First-principles data

r2SCAN meta-GGA gives polar o-Hf0.5Zr0.5O2 with 12.5% of the cations replaced by Sc and 3.12% of the O sites left vacant as compensation ((001)-oriented film at +2% biaxial strain, single Hf14Zr14Sc4O62 special quasirandom structure) (remark: not checked against measurements; the polar phase is strongly distorted) an average low-frequency dielectric constant at constant strain of 28.0, a static dielectric constant perpendicular to the film plane at constant strain of 33.3, an ε_∞ (mean) of 4.75, a low-frequency dielectric constant along [100], the long axis, at constant strain of 21.2, an ε_22^S (static) of 29.5 and a static dielectric tensor component ε_33 at fixed strain, with 3 along the polar axis c of 33.3.
DFT-LDA predicts that polar o-ZrO2 co-doped with cation-site Al (6.25%) and anion-site F (3.12%) (fully relaxed Zr30Al2O62F2 supercell, one special quasi-random structure) has an average low-frequency dielectric constant at constant strain of 25.5, a low-frequency dielectric constant along [100], the long axis, at constant strain of 21.8, an ε_22^S (static) of 26.8 and a static dielectric tensor component ε_33 at fixed strain, with 3 along the polar axis c of 27.9.
DFT (PBEsol) predicts that m-HfO2 (space group P21/c) with uncompensated oxygen vacancies at 1.56% of oxygen sites (in its most stable orientation for a coherent match to the (001) plane of the polar polymorph under -2% biaxial strain, Hf32O63 supercell) (remark: not checked against measurements) has an average low-frequency dielectric constant at constant strain of 17.5, a zero-frequency out-of-plane permittivity, strain-clamped, with the long axis along the film normal and an in-plane twofold axis of 14.9, an ε_∞ (mean) of 5.17, a lowest eigenvalue of the clamped static dielectric tensor of 14.5, an intermediate principal value of the clamped static dielectric tensor of 18.3 and a maximum principal value of the clamped static dielectric tensor (constant strain) of 19.6.
DFT (PBEsol) predicts that Hf0.5Zr0.5O2 in the tetragonal P42/nmc structure with Mg replacing 3.12% of the cations, charge-balanced by vacancies on 1.56% of the O sites (epitaxial constraint: polar phase (111), biaxial strain +2%, orientation of lowest energy for this phase, 1 SQS, Zr16Hf15MgO63) (remark: the same calculation in r2SCAN+rVV10 missed its lab check; the tetragonal cell is distorted, and is tetragonal only on average) has an average low-frequency dielectric constant at constant strain of 29.4, a static ε^S_33 in the film frame, fourfold axis at ~55° to the film normal of 28.3, a lowest eigenvalue of the clamped static dielectric tensor of 21.5, an intermediate principal value of the clamped static dielectric tensor of 31.4 and a maximum principal value of the clamped static dielectric tensor (constant strain) of 35.4.
r2SCAN meta-GGA predicts that polar o-Hf0.5Zr0.5O2 with 3.12% of the cations replaced by Be and 1.56% of the O sites left vacant as compensation ((001)-oriented film at -2% biaxial strain, single Zr16Hf15BeO63 special quasirandom structure) (remark: not checked against measurements) has an average low-frequency dielectric constant at constant strain of 21.8, a static dielectric constant perpendicular to the film plane at constant strain of 24.2, an ε_∞ (mean) of 4.80, a low-frequency dielectric constant along [100], the long axis, at constant strain of 18.7, an ε_22^S (static) of 22.6 and a static dielectric tensor component ε_33 at fixed strain, with 3 along the polar axis c of 24.2.
r2SCAN+rVV10 with PBEsol's Born charges and ε∞ gives anatase-type TiO2 with Ti-site co-doping by 1 Ba and 2 Ta per 16 formula units (stress-free P1 cell, most stable atomic arrangement found, axes from the ideal anatase lattice (a ≤ b), evaluated for a single domain at 0 K with strain clamped) (remark: this method missed its lab check; the cell is polar, so this may be a frozen ferroelectric's response) an isotropic average of the static dielectric tensor of 34.2, a zero-frequency relative permittivity along a of 37.0, a static ε_r along b of 43.8 and a static permittivity parallel to the c axis of 21.8.
r2SCAN+rVV10 predicts that the tetragonal P42/nmc phase of HfO2 with 12.5% Ce on cation sites, the dopants filling neighbouring cation planes one after another, planes normal to the polar phase's b axis (Hf28Ce4O64 supercell, cell shape and volume relaxed to zero stress) (remark: this method missed its lab check; functionals disagree widely) has an average low-frequency dielectric constant at constant strain of 77.7, a lowest eigenvalue of the clamped static dielectric tensor of 19.9, an intermediate principal value of the clamped static dielectric tensor of 96.2 and a maximum principal value of the clamped static dielectric tensor (constant strain) of 117.2.
DFT-LDA predicts that polar orthorhombic (Pca21) HfO2 with La on 12.5% of the cation sites and compensating vacancies on 3.12% of the O sites ((111) film at 0% biaxial strain, one quasi-random Hf28La4O62 cell) (remark: not checked against measurements; the polar phase is strongly distorted) has an average low-frequency dielectric constant at constant strain of 24.0, a static dielectric constant perpendicular to the film plane at constant strain of 22.8, an ε_∞ (mean) of 5.09, a low-frequency dielectric constant along [100], the long axis, at constant strain of 22.0, an ε_22^S (static) of 24.8 and a static dielectric tensor component ε_33 at fixed strain, with 3 along the polar axis c of 25.4.
r2SCAN+rVV10 with PBEsol's Born charges and ε∞ predicts that rutile-structured TiO2 ((101) film strained 50% of the way to the lattice of SnO2, space group P1, the ideal rutile cell's axes, single domain at 0 K and fixed strain) (remark: this method missed its lab check; its symmetry isn't settled; undoped rutile TiO2 comes out much too soft) has an isotropic average of the static dielectric tensor of 254, a static k value in the film thickness direction of 235, a zero-frequency relative permittivity along a of 190, a static ε_r along b of 172 and a static permittivity parallel to the c axis of 400.
r2SCAN+rVV10 with PBEsol's Born charges and ε∞ gives perovskite-type SrTiO3 ((110) film at +2% biaxial strain, space group Cc, pseudocubic axes a ≤ b, single domain at 0 K and fixed strain) (remark: this method missed its lab check; the cell is polar, so this may be a frozen ferroelectric's response; omits the quantum motion that keeps real SrTiO3 non-polar) an isotropic average of the static dielectric tensor of 114, a static k value in the film thickness direction of 117, a zero-frequency relative permittivity along a of 131, a static ε_r along b of 131 and a static permittivity parallel to the c axis of 80.6.
r2SCAN+rVV10 predicts that P42/nmc tetragonal ZrO2 containing 3.12% yttrium and 3.12% vanadium on the metal sites (fully relaxed Zr30YVO64 supercell, one special quasi-random structure) (remark: this method missed its lab check) has an average low-frequency dielectric constant at constant strain of 41.0, a lowest eigenvalue of the clamped static dielectric tensor of 20.5, an intermediate principal value of the clamped static dielectric tensor of 50.2 and a maximum principal value of the clamped static dielectric tensor (constant strain) of 52.4.
DFT-LDA gives monoclinic (P21/c) Hf0.5Zr0.5O2 with Al on 6.25% of the cation sites and compensating vacancies on 1.56% of the O sites (stress-free, one quasi-random Hf15Zr15Al2O63 cell) an average low-frequency dielectric constant at constant strain of 18.1, a lowest eigenvalue of the clamped static dielectric tensor of 15.1, an intermediate principal value of the clamped static dielectric tensor of 18.6 and a maximum principal value of the clamped static dielectric tensor (constant strain) of 20.4.
r2SCAN+rVV10 with PBEsol's Born charges and ε∞ predicts that anatase-type TiO2 containing 1 oxygen vacancy and 2 Ti-site Bi for every 8 formula units (most stable ordering identified (P-1), optimized at zero stress, undistorted anatase axes labeled so that a ≤ b, single-domain state at 0 K and fixed strain) (remark: this method missed its lab check; the anatase cell is probably only metastable) has an isotropic average of the static dielectric tensor of 28.6, a zero-frequency relative permittivity along a of 23.4, a static ε_r along b of 33.8 and a static permittivity parallel to the c axis of 28.4.
r2SCAN+rVV10 with PBEsol's Born charges and ε∞ gives perovskite SrHfO3 with 2 Y for Sr and 1 Sr vacancy in 8 formula units (lowest arrangement found, stress-free, space group Pm, pseudocubic axes a ≤ b ≤ c, single domain at 0 K and fixed strain) (remark: this method missed its lab check) an isotropic average of the static dielectric tensor of 23.5, a zero-frequency relative permittivity along a of 26.2, a static ε_r along b of 22.7 and a static permittivity parallel to the c axis of 21.7.
r2SCAN+rVV10 with PBEsol's Born charges and ε∞ gives rutile TiO2 ((110) film at -3% biaxial strain, space group Imma, the ideal rutile cell's axes a ≤ b, single domain at 0 K and fixed strain) (remark: this method missed its lab check; functionals give different space groups; undoped rutile TiO2 comes out much too soft) an isotropic average of the static dielectric tensor of 73.6, a static k value in the film thickness direction of 76.0, a zero-frequency relative permittivity along a of 59.8, a static ε_r along b of 59.8 and a static permittivity parallel to the c axis of 101.
HSE06 hybrid DFT predicts that P42/nmc tetragonal ZrO2 containing 3.12% aluminum and 3.12% tantalum on the metal sites (fully relaxed Zr30AlTaO64 supercell, one special quasi-random structure) (remark: the same calculation in r2SCAN+rVV10 missed its lab check) has an average low-frequency dielectric constant at constant strain of 56.3, a lowest eigenvalue of the clamped static dielectric tensor of 18.3, an intermediate principal value of the clamped static dielectric tensor of 59.3 and a maximum principal value of the clamped static dielectric tensor (constant strain) of 91.3.
DFT (PBEsol) gives polar o-ZrO2 with 3.12% of the cations replaced by Mg and 1.56% of the O sites left vacant as compensation ((001)-oriented film at -3% biaxial strain, single Zr31MgO63 special quasirandom structure) (remark: not checked against measurements) an average low-frequency dielectric constant at constant strain of 24.5, a static dielectric constant perpendicular to the film plane at constant strain of 28.5, an ε_∞ (mean) of 5.45, a low-frequency dielectric constant along [100], the long axis, at constant strain of 20.4, an ε_22^S (static) of 24.7 and a static dielectric tensor component ε_33 at fixed strain, with 3 along the polar axis c of 28.5.
DFT (PBEsol) gives polar orthorhombic (Pca21) Hf0.5Zr0.5O2 with Ga on 6.25% of the cation sites and compensating vacancies on 1.56% of the O sites (stress-free, one quasi-random Hf15Zr15Ga2O63 cell) an average low-frequency dielectric constant at constant strain of 25.9, a low-frequency dielectric constant along [100], the long axis, at constant strain of 21.5, an ε_22^S (static) of 27.0 and a static dielectric tensor component ε_33 at fixed strain, with 3 along the polar axis c of 29.2.
r2SCAN+rVV10 with PBEsol's Born charges and ε∞ gives an anatase cell of 16 TiO2 units in which yttrium replaces 1 of the titanium atoms and fluorine replaces 1 of the oxygen atoms (lowest arrangement found, stress-free, space group Pm, the ideal anatase cell's axes a ≤ b, single domain at 0 K and fixed strain) (remark: this method missed its lab check; the cell is polar, so this may be a frozen ferroelectric's response) an isotropic average of the static dielectric tensor of 47.2, a zero-frequency relative permittivity along a of 50.1, a static ε_r along b of 65.1 and a static permittivity parallel to the c axis of 26.4.
DFT (PBEsol) predicts that Ta-doped rutile TiO2 (4 Ta on Ti sites and 1 Ti vacancy per 12 formula units) (configuration: lowest energy found, geometry: stress-free, space group: P1, axes: ideal rutile with a ≤ b, single domain, 0 K, fixed strain) (remark: the same calculation in r2SCAN+rVV10 missed its lab check; the rutile cell can't hold a distortion that may lower it; a very soft mode makes the permittivity uncertain along one axis; functionals disagree on whether it's polar; the cell is polar, so this may be a frozen ferroelectric's response; undoped rutile TiO2 comes out much too soft) has an isotropic average of the static dielectric tensor of 376, a zero-frequency relative permittivity along a of 204, a static ε_r along b of 207 and a static permittivity parallel to the c axis of 720.
r2SCAN+rVV10 with PBEsol's Born charges and ε∞ predicts that the RP-type layered perovskite Ba3Hf2O7 ((001)-oriented film under 0% biaxial strain, space group I4/mmm, axes of the ideal Ruddlesden-Popper cell with a ≤ b, single domain, 0 K, constant strain) (remark: not checked against measurements) has an isotropic average of the static dielectric tensor of 28.0, a static k value in the film thickness direction of 20.8, a zero-frequency relative permittivity along a of 31.6, a static ε_r along b of 31.6 and a static permittivity parallel to the c axis of 20.8.
DFT (PBEsol) gives MgO:Be (rock salt, 5 Be_Mg in 16 f.u.) (lowest-energy configuration found, zero stress, space group P1, pseudocubic axes a ≤ b ≤ c, single-domain response at 0 K and constant strain) (remark: the same calculation in r2SCAN+rVV10 missed its lab check; the rock-salt cell is probably only metastable; r2SCAN+rVV10 misses the rise in permittivity seen in real (Be,Mg)O films) an isotropic average of the static dielectric tensor of 10.1, a zero-frequency relative permittivity along a of 9.90, a static ε_r along b of 10.0 and a static permittivity parallel to the c axis of 10.5.
r2SCAN+rVV10 gives monoclinic ZrO2, space group P21/c, doped with lanthanum (12.5% of cation sites) and containing 3.12% compensating oxygen vacancies (epitaxial constraint: polar phase (001), biaxial strain +2%, orientation of lowest energy for this phase, 1 SQS, Zr28La4O62) (remark: not checked against measurements) an average low-frequency dielectric constant at constant strain of 21.0, a static relative permittivity perpendicular to the film, strain fixed, long and twofold axes in-plane of 23.3, an ε_∞ (mean) of 4.77, a lowest eigenvalue of the clamped static dielectric tensor of 18.2, an intermediate principal value of the clamped static dielectric tensor of 21.4 and a maximum principal value of the clamped static dielectric tensor (constant strain) of 23.4.
DFT (PBEsol) gives Ge-substituted rutile TiO2 (1 Ge_Ti per 8-f.u. cell) (single-domain Cm film, coherent (110) epitaxy on IrO2, ideal rutile axes chosen so that a ≤ b, fixed-strain response at 0 K) (remark: the same calculation in r2SCAN+rVV10 missed its lab check; for one orientation of the dopants; the cell is polar, so this may be a frozen ferroelectric's response; undoped rutile TiO2 comes out much too soft) an isotropic average of the static dielectric tensor of 122, a static k value in the film thickness direction of 110, a zero-frequency relative permittivity along a of 110, a static ε_r along b of 110 and a static permittivity parallel to the c axis of 145.